Crystal	Symmetry	Functional	Result
Ta2Se3S3	Pm	r2SCAN	plasmonic quality −ε1/ε2 at 633 nm 0.00; reflectance at 633 nm 41 %; transmittance of daylight through a film 10 nm thick 58 %
BaMgSn	P4/nmm	r2SCAN	plasmonic quality −ε1/ε2 at 633 nm 0.00; reflectance at 633 nm 52 %; transmittance of daylight through a film 10 nm thick 21 %; contrast of the reflectance between polarisations at 633 nm 1 points; mean ε2 of the transitions between bands from 800 to 2500 nm 5.4; mean absorption of a small sphere in water from 700 to 1350 nm 1.9 μm² per μm³
CaSiBr	P-3m1	r²SCAN+rVV10	plasmonic quality −ε1/ε2 at 633 nm 0.00; reflectance at 633 nm 26 %
CaAs3	C2/m	r2SCAN	plasmonic quality −ε1/ε2 at 633 nm 0.00; reflectance at 633 nm 39 %; transmittance of daylight through a film 10 nm thick 32 %; contrast of the reflectance between polarisations at 633 nm 8 points; mean ε2 of the transitions between bands from 800 to 2500 nm 4.5; mean absorption of a small sphere in water from 700 to 1350 nm 2.1 μm² per μm³
LuCI	P21/c	r²SCAN+rVV10	plasmonic quality −ε1/ε2 at 633 nm 0.00; reflectance at 633 nm 30 %; contrast of the reflectance between polarisations at 633 nm 36 points; transmittance of daylight through a film 10 nm thick 81 %
CaMgSn	Pnma	r2SCAN	plasmonic quality −ε1/ε2 at 633 nm 0.00; reflectance at 633 nm 54 %; transmittance of daylight through a film 10 nm thick 12 %; contrast of the reflectance between polarisations at 633 nm 5 points
δ-TaN	-	r2SCAN	plasmonic quality −ε1/ε2 at 633 nm 4.88; reflectance at 633 nm 93 %
CaPd2Ge2	I4/mmm	r2SCAN	plasmonic quality −ε1/ε2 at 633 nm 0.53; reflectance at 633 nm 57 %; transmittance of daylight through a film 10 nm thick 47 %; contrast of the reflectance between polarisations at 633 nm 25 points